At the SG4 level, Ca6La3Al2GaN3 in C2/m shows a calculated band gap of 0.0 eV.
At the GAM level, the Ba2PdCuP2 (11-20) surface in P-6m2 (film thickness 4.2 Å) shows a calculated band gap of 0.0 eV.
At the HISS level, a sheet of ReOF2 in C2/m (2 layers) shows a calculated band gap of 0.0 eV.
According to mTASK, Bi2In2Sb2Se9 in C2/m has a calculated band gap of 0.9 eV.
At the HSE06 level, Ge2PN3 in P21 shows a calculated band gap of 1.8 eV.
According to HSE06, the selenium (111) surface in Pm-3m (film thickness 9.7 Å) has a calculated band gap of 0.2 eV. Experiment gives bulk Se (hexagonal (grey, metallic), P3121) a band gap of 1.79 eV (300 K).
According to PBEsol, Au2Al in Pnma has a calculated band gap of 0.0 eV. Measurements on Au2Al (phase not stated) find a band gap of 0 eV (metallic, no gap).
According to optB86b-vdW, the Y2Pd2In (100) surface in P4/mbm (film thickness 3.8 Å) has a calculated band gap of 0.0 eV.
At the PBEsol+SOC level, the B2 zirconium cobalt (110) surface in Pm-3m (film thickness 6.7 Å) (remark: not the ground state) shows a calculated band gap of 0.0 eV.
According to HSE12, the (001) surface of Pt2Cu in I4/mmm (16.7 Å film) has a calculated band gap of 0.0 eV.
According to HSE06, the HgZn4S3Se2 (100) surface in Imm2 (film thickness 3.9 Å) has a calculated band gap of 2.9 eV.
At the r2SCAN level, the (0001) surface of Ta2Nb5 in R-3m (13.3 Å film) shows a calculated band gap of 0.0 eV.
At the HSE06 level, the (100) surface of CsNaSb in I4/mmm (5.5 Å film) shows a calculated band gap of 0.2 eV.
According to SCAN+rVV10, the SrSbAsO6 (11-20) surface in P312 (film thickness 10.2 Å) has a calculated band gap of 3.0 eV.
At the LDA level, the iridium pernitride (001) surface in P21/c (film thickness 4.6 Å) shows a calculated band gap of 0.0 eV.
According to sX-LDA, SrMg5Sn2O in Cm has a calculated band gap of 0.0 eV.